Q: What does HSE06 give for a stack of monoclinic HfO2(001) between TaN(001) electrodes (interface #2) (remark: one small model of the interface; this method failed its lab check on electron barriers)?
A: The metal/oxide valence band offset, E<sub>F</sub> − E<sub>V</sub>(oxide) is 4.97 eV.

Task: estimate the HSE06 result for an amorphous ZrO<sub>2</sub> layer between TiN(001) electrodes (interface #1) (remark: one small model of the interface; this method failed its lab check on electron barriers).
Answer: metal/oxide valence band offset, E<sub>F</sub> − E<sub>V</sub>(oxide) 4.07 eV

Task: estimate the r2SCAN result for a stack of amorphous HfO2 between W(110) electrodes (interface 1) (remark: one small model of the interface; the same calculation in HSE06 failed its lab check on electron barriers).
Answer: metal/oxide valence band offset, E<sub>F</sub> − E<sub>V</sub>(oxide) 3.22 eV

Q: What does HSE06 give for an amorphous Ta<sub>2</sub>O<sub>5</sub> layer between TiN(001) electrodes (interface #2) (remark: one small model of the interface; this method failed its lab check on electron barriers)?
A: The metal/oxide valence band offset, E<sub>F</sub> − E<sub>V</sub>(oxide) is 3.96 eV.

Q: What does r2SCAN give for a stack of orthorhombic Hf0.5Zr0.5O2 between TiN(111) electrodes (interface #2) (remark: one small model of the interface; the same calculation in HSE06 failed its lab check on electron barriers)?
A: The metal/oxide valence band offset, E<sub>F</sub> − E<sub>V</sub>(oxide) is 3.90 eV.

Q: What does PBEsol give for a stack of orthorhombic Hf0.5Zr0.5O2 between W(001) electrodes (interface #1) (remark: one small model of the interface; the same calculation in HSE06 failed its lab check on electron barriers)?
A: The metal/oxide valence band offset, E<sub>F</sub> − E<sub>V</sub>(oxide) is 3.28 eV.

Task: estimate the r2SCAN result for a TaN(001)/a-Al<sub>2</sub>O<sub>3</sub>/TaN(001) MIM stack with an additional O areal density of 4.8 nm⁻² (interface #2) (remark: one small model of the interface; the same calculation in HSE06 failed its lab check on electron barriers).
Answer: metal/oxide valence band offset, E<sub>F</sub> − E<sub>V</sub>(oxide) 2.60 eV

Task: estimate the PBEsol result for a stack of amorphous HfO2 and amorphous SiO2 between TiN(001) electrodes with 1.7 more O per nm² (interface 1 (with the amorphous HfO2)) (remark: one small model of the interface; the same calculation in HSE06 failed its lab check on electron barriers).
Answer: metal/oxide valence band offset, E<sub>F</sub> − E<sub>V</sub>(oxide) 2.91 eV